orthorhombic BiSbSe₃ [Pnma] / PBE+D3(BJ) / lattice parameter a: 11.58 Å / length of lattice vector b: 4.052 Å / lattice parameter c: 11.46 Å / volumetric mass density: 7.011 g/cm³ / mean nearest-neighbor separation: 2.742 Å / d_min(Sb–first shell): 2.647 Å
SnGeTe2 [C2/m], R-3m order / r2SCAN meta-GGA / lattice parameter a: 22.64 Å / length of lattice vector b: 4.360 Å / lattice parameter c: 7.575 Å / volumetric mass density: 6.308 g/cm³ / mean nearest-neighbor separation: 3.052 Å